Computed values

The (111) surface plane of orthorhombic Ta3Co3GaSiAs (space group C2221) (without spin polarization) was studied in r²SCAN (remark: may be polar), where its specific surface energy equals 2.79 J/m^2. The (001) surface of VNiRh (space group Imm2) was studied in r²SCAN, where its specific surface energy equals 2.53 J/m^2. Within r²SCAN, the (2-1-12) surface plane of trigonal AgTi3S6 (space group P-31m) is found to have a specific surface energy of 0.35 J/m^2. The (21-31) surface plane of rhombohedral beryllium phosphate (space group R3) was studied in r²SCAN, where its specific surface energy equals 1.08 J/m^2. The (031) surface plane of orthorhombic Li3Ti3Ta5Ir8Si8 (space group Pmm2) was studied in r²SCAN (remark: may be polar), where its specific surface energy equals 2.35 J/m^2. Within r²SCAN, the (11-23) surface plane of rhombohedral LaZn3As3 (space group R-3) is found to have a specific surface energy of 0.48 J/m^2. The (001) surface plane of orthorhombic PdSn (space group Pnma) was studied in r²SCAN, where its specific surface energy equals 1.04 J/m^2. Within r²SCAN, the (0001) surface of SrTa2O6 (space group P-31m) is found to have a specific surface energy of 0.79 J/m^2. The (103) surface plane of tetragonal Be2GeSiN4 (space group I-42m) was studied in r²SCAN, where its specific surface energy equals 2.88 J/m^2. Within r2SCAN+U, the (100) surface of Mg2Ni2Ta2O9 (space group Pbcn) is found to have a specific surface energy of 1.25 J/m^2. The (21-31) surface plane of rhombohedral Hf2W3Al (space group R-3m) was studied in r²SCAN, where its specific surface energy equals 2.78 J/m^2. The (10-13) surface plane of hexagonal HfTi4N5 (space group P63/mmc) was studied in r²SCAN, where its specific surface energy equals 2.22 J/m^2. Within r²SCAN, the (114) surface of TaNiB2 (space group I41/amd) is found to have a specific surface energy of 2.76 J/m^2. The (101) surface of Ba2LaSF5 (space group P4/nmm) was studied in r²SCAN, where its specific surface energy equals 0.48 J/m^2. The (111) surface plane of monoclinic Ta10C9 (space group C2/m) was studied in r²SCAN, where its specific surface energy equals 3.06 J/m^2. The (001) surface plane of triclinic Y4Pt9Al24 (space group P-1) was studied in r²SCAN, where its specific surface energy equals 1.40 J/m^2. Within r2SCAN+rVV10, the (001) surface of Ba2CaB2N4 (space group Cmmm) (remark: may be polar) is found to have a specific surface energy of 0.89 J/m^2. Within r²SCAN, the (111) surface plane of chalcopyrite BeSnP2 (remark: may be polar) is found to have a specific surface energy of 1.12 J/m^2. Within r²SCAN, the (10-4) surface of Sc2TiO5 (space group P21/m) is found to have a specific surface energy of 1.04 J/m^2. The (001) surface plane of monoclinic CaY4W2O12 (space group C2/m) was studied in r²SCAN, where its specific surface energy equals 1.30 J/m^2. Within r2SCAN+rVV10, the (11-1) surface of Tl3CdCl5 (space group C2/m) is found to have a specific surface energy of 0.33 J/m^2. The (132) surface of Mg6Rh5Au (space group Cmmm) was studied in r²SCAN, where its specific surface energy equals 1.61 J/m^2. Within r²SCAN, the (11-1) surface of InSiO2(AsO4) (space group C2) (remark: may be polar) is found to have a specific surface energy of 1.09 J/m^2. Within r2SCAN+rVV10, the (211) surface plane of tetragonal Cu3PTe4 (space group I-42m) is found to have a specific surface energy of 0.49 J/m^2. The (001) surface of Sc2TaNb20S40 (space group P-1) was studied in LDA, where its specific surface energy equals 0.59 J/m^2. The (001) surface plane of tetragonal Sc2Mg2Pt3 (space group I4/mmm) was studied in r²SCAN, where its specific surface energy equals 0.82 J/m^2. The (101) surface plane of tetragonal Ba5O4 (space group I4/m) was studied in r²SCAN, where its specific surface energy equals 0.35 J/m^2. The (211) surface plane of orthorhombic AgBi5Ta4O18 (space group Pmc21) was studied in r²SCAN, where its specific surface energy equals 1.02 J/m^2. The (001) surface of Os2Ga5Si (space group Cmm2) was studied in r²SCAN, where its specific surface energy equals 1.37 J/m^2. Within r2SCAN+rVV10, the (10-3) surface plane of monoclinic CaBeI4 (space group P21/c) is found to have a specific surface energy of 0.22 J/m^2. Within r²SCAN, the (102) surface of ScNiGa5 (space group P4/mmm) (no spin) is found to have a specific surface energy of 1.07 J/m^2. Within r²SCAN, the (211) surface plane of orthorhombic YIrB2 (space group Amm2) is found to have a specific surface energy of 1.61 J/m^2.